When LiNbO3-type zinc metagermanate (space group R3c) ((101̄0)-plane biaxial strain: -2%) is calculated with PET-OMat-S+D3(BJ) (machine-learned potential), the volume is 9.5 A^3/atom.